Calculated properties

Calculations on the Se defect in 3e14 cm⁻³ doped Si of thickness 8 µm with VASP (PBE, full mesh) yield a first level above the valence edge of 0.382 eV, a last level's depth under the conduction edge of 0.433 eV and a log10 of the dark current of -16.4 A/cm².
Calculations on Th4CN3 (Pm-3m) with r²SCAN yield a magnetic moment of 0.00 μB per atom.
With our DFT code (PBE, 216 sites), we obtain for NV⁻ in 3C-SiC at (+2, +2, −2)% strain a zero-field splitting D of 794.3 MHz, a contact coupling a of ¹³C at C1 of 46.1 MHz and a dipolar coupling b of ¹³C at C1 of 21.5 MHz.
Calculations on ZrPtGa (Pnma) with r²SCAN yield a formation energy of -1.04 eV per atom.
Calculations on TbNbC2 (10-14) (R-3m) with RPBE yield an adsorption energy of H by RPBE of -0.83 eV.
With r2SCAN+rVV10, we obtain for LiSr2Cu3Se4 (Pm) a volume of 21.1 Å³ per atom.
With VASP (RPBE), we obtain for the palladium (111) facet at a temperature of 180 °C and a strain of +1.5% a d-band centre of -1.49 eV, a lowest exchange energy with the second layer of 0.00 eV, a CO adsorption energy of -1.71 eV and a CO coverage of 0.47 ML.
With r2SCAN+rVV10, we obtain for ThP2 (111) (P4/nmm) a surface energy of 0.79 J/m².
With HSE (33% exact exchange) defect energies in mass action, we obtain for GaP containing 10^18.5 Zn atoms/cm³, grown at 1000 °C and anion richness 0.7 (0 = anion-poor, 1 = anion-rich) a log10 of the holes per cm³ of 18.34, a log10 of the solubility per cm³ of 19.43 and a supersaturation of -0.471 eV.
With GGA-PBE, we obtain for SrAc3 (Pm-3m) a calculated band gap of 0.00 eV.
With learned potential, on a structure that it relaxed and DFT didn't, we obtain for Ba2Rh3In (10-11) (R-3m) an adsorption energy of N by a learned potential, on a structure that it relaxed and DFT didn't of 0.12 eV.
With r2SCAN+rVV10, we obtain for RhInGe (P4/nmm) (non-spin-polarized) a volume of 17.9 Å³ per atom.